Computed values

HSE06 on r2SCAN geometries run on amorphous In-Ga oxide (In:Ga = 3:1), Ga atom (bonded to 4 O; 2.90 Å from the defect) at an O vacancy holding one H (charge +1; as H on metal; the missing O was bonded to 4 In; nearest metals In at 2.2 Å, In at 2.4 Å, In at 2.6 Å, In at 2.7 Å and Ga at 2.9 Å) (remark: such values missed their lab check; a learned potential made the glass) finished: quadrupole coupling C_Q of ⁷¹Ga = 22.1 MHz
HSE06 on r2SCAN geometries run on amorphous phase of In-Ga-Zn-O with 1:2:1 cation stoichiometry, Ga atom (bonded to 5 O; 3.22 Å from the defect) at an O vacancy with one H 3.5 Å away (charge -1; as H on metal; the missing O was bonded to 1 In and 2 Ga; the metals nearest to the vacant site are In at 1.5 Å, Ga at 1.7 Å, In at 2.6 Å, Ga at 2.9 Å and Ga at 3.2 Å) (remark: such values missed their lab check; a learned potential made the glass; metals trap two of the electrons, and in HSE06 such forms are almost never as stable as charge +1) finished: quadrupole coupling C_Q of ⁷¹Ga = 6.2 MHz
HSE06 on r2SCAN geometries run on amorphous In-Ga mixed oxide with a molar In-to-Ga ratio of 1:2, Ga atom (bonded to 6 O; to 5 O without the defect; 3.04 Å from the defect) at an O vacancy (charge +2; the missing O was bonded to 1 In and 2 Ga; nearest metals Ga at 1.7 Å, Ga at 2.0 Å, In at 2.5 Å, Ga at 3.0 Å and Ga at 3.0 Å) (remark: such values missed their lab check; a learned potential made the glass) finished: quadrupole coupling C_Q of ⁷¹Ga = 22.5 MHz
r2SCAN with semicore states run on amorphous phase of In-Ga-Zn-O with 1:1:2 cation stoichiometry, Ga atom (bonded to 4 O at 1.81 to 1.90 Å), pristine, quenched model 8 (remark: such values missed their lab check; a learned potential made the glass) finished: quadrupole coupling C_Q of ⁷¹Ga = -20.8 MHz
LAK on r2SCAN geometries run on amorphous In-Ga oxide (In:Ga = 1:1), Ga atom (bonded to 4 O; 1.98 Å from the defect) at an O vacancy (charge +2; the missing O was bonded to 3 Ga; nearest metals Ga at 2.0 Å, Ga at 2.2 Å, Ga at 2.3 Å, Ga at 3.2 Å and In at 3.5 Å) (remark: such values missed their lab check; a learned potential made the glass) finished: quadrupole coupling C_Q of ⁷¹Ga = 29.4 MHz
HSE06 on r2SCAN geometries run on amorphous Ga-Zn mixed oxide with a molar Ga-to-Zn ratio of 2:1, Ga atom (bonded to 4 O; 2.92 Å from the defect) at interstitial H (charge -1; as a hydroxyl; nearest metals Ga at 2.2 Å, Ga at 2.2 Å, Zn at 2.4 Å, Ga at 2.9 Å and Ga at 3.1 Å) (remark: such values missed their lab check; a learned potential made the glass; metals trap two of the electrons) finished: quadrupole coupling C_Q of ⁷¹Ga = -16.6 MHz
r2SCAN with semicore states run on amorphous phase of In-Ga-Zn-O with 1:4:1 cation stoichiometry, Ga atom (bonded to 4 O at 1.81 to 1.94 Å), pristine, quenched model 4 (remark: such values missed their lab check; a learned potential made the glass) finished: quadrupole coupling C_Q of ⁷¹Ga = 21.5 MHz
LAK on r2SCAN geometries run on amorphous In-Ga mixed oxide with a molar In-to-Ga ratio of 1:5, Ga atom (bonded to 4 O; 2.88 Å from the defect) at an O vacancy (charge +2; the missing O was bonded to 2 Ga; nearest metals Ga at 2.7 Å, Ga at 2.7 Å, Ga at 2.9 Å, Ga at 2.9 Å and Ga at 3.4 Å) (remark: such values missed their lab check; a learned potential made the glass; includes a lasting rearrangement of the glass) finished: quadrupole coupling C_Q of ⁷¹Ga = -24.1 MHz
HSE06 on r2SCAN geometries run on amorphous Ga-Zn oxide (Ga:Zn = 1:2), Ga atom (bonded to 4 O; 3.04 Å from the defect) at an O vacancy holding one H (charge -1; as H on metal; the missing O was bonded to 1 Ga and 2 Zn; nearest metals Zn at 1.5 Å, Ga at 1.6 Å, Zn at 1.9 Å, Ga at 3.2 Å and Zn at 3.2 Å) (remark: such values missed their lab check; a learned potential made the glass; metals trap two of the electrons, and in HSE06 such forms are almost never as stable as charge +1) finished: quadrupole coupling C_Q of ⁷¹Ga = 11.9 MHz
LAK on r2SCAN geometries run on amorphous Ga2O3, Ga atom (bonded to 4 O; 3.90 Å from the defect) at an O vacancy with one H 2.6 Å away (charge -1; as H on metal; the missing O was bonded to 4 Ga; the metals nearest to the vacant site are Ga at 1.5 Å, Ga at 1.8 Å, Ga at 2.3 Å, Ga at 2.3 Å and Ga at 3.3 Å) (remark: such values missed their lab check; a learned potential made the glass; metals trap two of the electrons) finished: quadrupole coupling C_Q of ⁷¹Ga = -20.3 MHz
LAK on r2SCAN geometries run on amorphous Ga-Zn oxide (Ga:Zn = 5:1), Ga atom (bonded to 4 O; 3.41 Å from the defect) at an O vacancy holding one H (charge -1; as H on metal; the missing O was bonded to 3 Ga; nearest metals Ga at 1.6 Å, Ga at 2.1 Å, Ga at 2.2 Å, Zn at 3.2 Å and Ga at 3.6 Å) (remark: such values missed their lab check; a learned potential made the glass; metals trap two of the electrons) finished: quadrupole coupling C_Q of ⁷¹Ga = -21.7 MHz
LAK on r2SCAN geometries run on amorphous Ga-Zn mixed oxide with a molar Ga-to-Zn ratio of 1:1, Ga atom (bonded to 4 O at 1.81 to 1.87 Å) (the 3rd highest in coupling of 3 such), pristine, quenched model 8 (remark: such values missed their lab check; a learned potential made the glass) finished: quadrupole coupling C_Q of ⁷¹Ga = 9.2 MHz
LAK on r2SCAN geometries run on amorphous InGaZnO4 of low density (5.24 g/cm³), Ga atom (bonded to 4 O; 3.77 Å from the defect) at an O vacancy with one H 2.1 Å away (charge -1; as H on metal; the missing O was bonded to 2 Ga and 1 Zn; the metals nearest to the vacant site are Ga at 1.4 Å, Ga at 1.4 Å, Zn at 1.9 Å, Ga at 3.8 Å and In at 3.8 Å) (remark: such values missed their lab check; a learned potential made the glass; metals trap two of the electrons, and in HSE06 such forms are almost never as stable as charge +1) finished: quadrupole coupling C_Q of ⁷¹Ga = -15.3 MHz
HSE06 on r2SCAN geometries run on amorphous phase of In-Ga-Zn-O with 2:1:3 cation stoichiometry, Ga atom (bonded to 4 O; 2.69 Å from the defect) at interstitial H (charge -1; as a hydroxyl; nearest metals Zn at 2.3 Å, Zn at 2.4 Å, Ga at 2.7 Å, Zn at 2.9 Å and Ga at 3.0 Å) (remark: such values missed their lab check; a learned potential made the glass; it may ionize in a larger cell; metals trap two of the electrons, and in HSE06 such forms are almost never as stable as charge +1) finished: quadrupole coupling C_Q of ⁷¹Ga = 18.9 MHz
r2SCAN with semicore states run on amorphous phase of In-Ga-Zn-O with 2:3:1 cation stoichiometry, Ga atom (bonded to 5 O at 1.83 to 1.99 Å), pristine, quenched model 5 (remark: such values missed their lab check; a learned potential made the glass) finished: quadrupole coupling C_Q of ⁷¹Ga = 25.0 MHz
r²SCAN run on amorphous In-Ga mixed oxide with a molar In-to-Ga ratio of 2:1, Ga atom (bonded to 4 O; 3.29 Å from the defect) at an O vacancy holding two H (charge 0; as two H on metals; the missing O was bonded to 1 In and 2 Ga; nearest metals Ga at 2.0 Å, Ga at 2.1 Å, In at 2.4 Å, In at 2.9 Å and Ga at 3.6 Å) (remark: such values missed their lab check; a learned potential made the glass) finished: quadrupole coupling C_Q of ⁷¹Ga = 14.7 MHz, field-gradient asymmetry η = 0.62
LAK on r2SCAN geometries run on amorphous Ga-Zn mixed oxide with a molar Ga-to-Zn ratio of 1:5, Ga atom (bonded to 4 O; 2.86 Å from the defect) at interstitial H (charge -1; as H on metal; nearest metals Zn at 1.7 Å, Zn at 1.7 Å, Ga at 2.9 Å, Zn at 3.2 Å and Zn at 3.2 Å) (remark: such values missed their lab check; a learned potential made the glass; usually not the lowest form at this charge; the sign means little, as η is near 1) finished: quadrupole coupling C_Q of ⁷¹Ga = 15.2 MHz